Calculations on the (10-10) surface of rhombohedral Ho3As5O12 [R3] with DFT (r2SCAN) yield a γ_surf of 0.71 J/m^2.
With r2SCAN+rVV10, we obtain for the (120) surface of tetragonal Sn16In32NbTe15 [P-4] (remark: perhaps lowered by a distortion) a γ_surf of 0.48 J/m^2.
Calculations on the (221) surface of Cu16Mg8RuSi7Se24S8 [Cm] with DFT (r2SCAN) (remark: may be polar) yield a γ_surf of 0.57 J/m^2.
With DFT (r2SCAN), we obtain for the (010) surface of monoclinic ZnGeO3 [C2/c] a γ_surf of 0.74 J/m^2.
Calculations on the (110) surface of BaCaH4 [Pnma] with DFT (r2SCAN) (remark: perhaps lowered by a distortion) yield a γ_surf of 0.39 J/m^2.
Calculations on the (111) surface of cubic InZrCo2 [Fm-3m] with DFT (r2SCAN) yield a γ_surf of 2.26 J/m^2.
With r2SCAN+U, we obtain for the (0001) surface of trigonal MnMgTeO6 [P312] a γ_surf of 0.86 J/m^2.
With DFT (r2SCAN), we obtain for the (131) surface of BaCuScSe3 [Cmcm] a γ_surf of 0.55 J/m^2.
With r2SCAN+rVV10, we obtain for the (11-20) surface of rhombohedral AlS [R3m] a γ_surf of 1.01 J/m^2.
With DFT (r2SCAN), we obtain for the (100) surface of W24N47Cl [P1] (remark: perhaps lowered by a distortion) a γ_surf of 1.28 J/m^2.
Calculations on the (010) surface of K2HgCdF6 [P21/c] with r2SCAN+rVV10 yield a γ_surf of 0.53 J/m^2.
Calculations on the (211) surface of tetragonal Al2InZr [I4/mmm] with DFT (r2SCAN) yield a γ_surf of 1.31 J/m^2.